- palladium sodium silver oxide (Pd3NaAg2O6) (No. 10): SevenNet-0 (machine-learned potential) shear modulus (VRH average) 20.34 GPa, modulus of elasticity (Hill average) 56.79 GPa, ν_VRH 0.396, polycrystalline longitudinal sound velocity 4.293 km/s, shear sound speed (polycrystalline) 1.779 km/s, ΘD (elastic) 248.1 K
- AgGeP (R3m): PET-OMAD-S (machine-learned potential) shear modulus (VRH average) 15.36 GPa, modulus of elasticity (Hill average) 42.57 GPa, C11 92.41 GPa, C12 24.31 GPa, C13 34.39 GPa, C33 245.3 GPa
- SrNiSn2Ge (I4mm): MACE-MPA-0 (machine-learned potential) shear modulus (VRH average) 24.81 GPa, modulus of elasticity (Hill average) 65.15 GPa, C11 91.67 GPa, C12 37.00 GPa, C13 42.79 GPa, C33 95.34 GPa
- Hg4TeS3 (P-43m): SOGGA11 shear modulus (VRH average) 15.84 GPa, modulus of elasticity (Hill average) 41.31 GPa, maximum zone-centre vibrational frequency of the computational cell 211.2 cm-1, energy relative to the composition-weighted average of HgTe and HgS in their F-43m forms 24.97 meV/atom, ν_VRH 0.304, polycrystalline longitudinal sound velocity 2.868 km/s
- intermetallic V2Cu3Zn (No. 123): PET-OMAD-S (machine-learned potential) shear modulus (VRH average) 54.11 GPa, modulus of elasticity (Hill average) 145.5 GPa, C11 224.1 GPa, C12 102.9 GPa, C13 132.6 GPa, C33 220.1 GPa
- tantalum niobium carbide (TaNb5C3) (No. 8): PET-OMAD-S (machine-learned potential) shear modulus (VRH average) 106.0 GPa, modulus of elasticity (Hill average) 275.6 GPa, maximum zone-centre vibrational frequency of the computational cell 641.9 cm-1, energy relative to the composition-weighted average of Nb2C and Ta2C in their P-31m forms -2.826 meV/atom, ν_VRH 0.300, polycrystalline longitudinal sound velocity 6.373 km/s
- thortveitite-type In2Si2O7: r2SCAN shear modulus (VRH average) 69.45 GPa, modulus of elasticity (Hill average) 183.6 GPa, ν_VRH 0.322, polycrystalline longitudinal sound velocity 7.274 km/s, shear sound speed (polycrystalline) 3.731 km/s, ΘD (elastic) 542.9 K
- magnesium vanadium oxide (Mg3VO4) (No. 65): PET-OMat-S (machine-learned potential) (remark: not the ground state) shear modulus (VRH average) 106.0 GPa, modulus of elasticity (Hill average) 256.9 GPa, ν_VRH 0.212, polycrystalline longitudinal sound velocity 8.610 km/s, shear sound speed (polycrystalline) 5.204 km/s, ΘD (elastic) 795.9 K
- In4AlPAs4 (No. 44): SOGGA11 shear modulus (VRH average) 21.51 GPa, modulus of elasticity (Hill average) 57.77 GPa, ν_VRH 0.343, estimated Vickers hardness (empirical correlation) 3.248 GPa, polycrystalline longitudinal sound velocity 4.234 km/s
- La3O4Br (No. 123): PBEsol shear modulus (VRH average) 18.69 GPa, modulus of elasticity (Hill average) 50.50 GPa, C11 148.8 GPa, C12 50.75 GPa, C13 22.02 GPa
- gallium aluminum phosphide (Ga5Al3P8) (No. 156): GFN1-xTB (tight binding) shear modulus (VRH average) 37.36 GPa, modulus of elasticity (Hill average) 94.92 GPa, C11 123.6 GPa, C12 47.23 GPa, C13 33.21 GPa, C33 145.3 GPa
- LaNi3Zn2 (Cmmm): MACE-MPA-0 (machine-learned potential) shear modulus (VRH average) 41.14 GPa, modulus of elasticity (Hill average) 107.9 GPa, ν_VRH 0.311, polycrystalline longitudinal sound velocity 4.357 km/s, shear sound speed (polycrystalline) 2.282 km/s, ΘD (elastic) 304.0 K